DFT results

rhombohedral Ge₅SSe₃Te [R3m], -0.5% biaxial strain in the (0001) plane / HSE06 / calculated direct band gap: 0.848 eV / strain-induced change in total energy: 0.354 meV per atom / mean in-plane stress σ∥ (positive = tensile): -0.484 GPa
B3PAsSb [Cm], -0.8% uniaxial strain along [100] / r2SCAN / calculated direct band gap: 1.248 eV
SrMgAsBr [P4/nmm] / r2SCAN / calculated direct band gap: 2.230 eV
ZrSn2Se6 [C2/m] / HSE06+D3(BJ) (remark: doubtful) / calculated direct band gap: 0.867 eV
tetragonal silicon(IV) selenide (SiSe₂) [I4̄2d], on the lattice of GeSe2 / HSE06@PBE / calculated direct band gap: 3.379 eV
trigonal Br₆K₂Th [P3̄1m] / HSE06+D3(BJ) / calculated direct band gap: 5.601 eV
tetragonal Al₂InN₄Y [I4̄] / LDA / calculated direct band gap: 2.353 eV
rhombohedral AlInPSb [R3m], on the lattice of InAlAsSb / HISS / calculated direct band gap: 0.551 eV
tetragonal HgNa₂Se₂ [I4/mmm], +1.6% biaxial strain in the (001) plane / GLLB-SC / calculated direct band gap: 2.989 eV
monoclinic AgInMgSe₃ [Cm] / r2SCAN / calculated direct band gap: 0.707 eV
tetragonal AlBiO₃ [P4mm], at 20 GPa / mBEEF / calculated direct band gap: 2.760 eV
cubic GeMg₆O₈ [Fm3̄m], at 12 GPa / v2-sregTM / calculated direct band gap: 5.072 eV